1. In2 O5 Ti1 (Pnma, orthorhombic): G0W0 with spin-orbit coupling calculated Eg 3.80 eV
2. B1 Hf4 N3 (Pm-3m, cubic): r2SCAN formation energy -1.69 eV per atom
3. B1 Ca3 O3 P1 (P63/mmc, hexagonal): strained cells' stresses (r²SCAN) longitudinal modulus used as AMSET input 137 GPa
4. Au1 Pd2 Zr2 (Cmcm, orthorhombic): r2SCAN middle principal plasma frequency normalised by the highest 0.99, solar absorptance of a flat surface 49 %, T_vis (daylight, 10 nm thick film) 33 %, LSPR quality factor −ε′/ε″ (λ = 633 nm) 0.00, 633 nm reflectivity 45 %, reflectance difference between polarizations at 633 nm 7 points
5. Bi4 S1 Te5 (Cm, monoclinic): rev-vdW-DF2 (remark: without spin-orbit coupling) calculated Eg 0.31 eV
6. Mg3 S2 Se1 (C2/c, monoclinic): r²SCANh net spin moment 0.00 μB per atom
7. Ca2 La1 O6 Ru1 (P21, monoclinic), temperature: 300: Boltzmann equation in the hybrid HSE06 mean phonon Γ/ω (HSE06, 300 K) 3.3 %, off-diagonal share of the lattice thermal conductivity at 300 K in an HSE06 BTE calculation 23.03 %
8. Ag1 Cu2 S4 Sb1 (I-42m, tetragonal): HSE06 calculated minimum vertical gap between the valence and conduction bands 0.97 eV, mass density 4.76 g/cm³, energy above the convex hull of competing phases 3 meV atom⁻¹
9. Zn2TaN3 (Cmc21), element: N, site: N1: the Bethe-Salpeter equation for an X-ray absorption spectrum (on r²SCAN's bands) (remark: at one of N's 2 sites) BSE absorption cross-section at the first N K-edge peak 2.67 Mb
10. ZrMoO5 (C2/c): r²SCANh formation energy -2.70 eV per atom
11. Ac1 Ga1 N1 (P4/nmm, tetragonal): r²SCAN+rVV10 formation energy -0.95 eV per atom
12. Cd1 O5 Ti2 (Cmcm, orthorhombic): r2SCAN calculated Eg 3.04 eV
13. Fe3 Ga1 O8 Zn2 (R-3m, rhombohedral): r²SCAN+U net spin moment 0.00 μB per atom
14. C2 N1 Ti3 (P-3m1, trigonal), (01-12) facet: r2SCAN work function 3.68 eV
15. Ga2 O1 Y4 (I4/mmm, tetragonal): r2SCAN cell volume per atom 23.1 Å^3/atom
16. Cu1 K1 Nd2 S4 (Cmcm, orthorhombic): HSE06 (remark: 4f levels left out) calculated minimum vertical gap between the valence and conduction bands 1.98 eV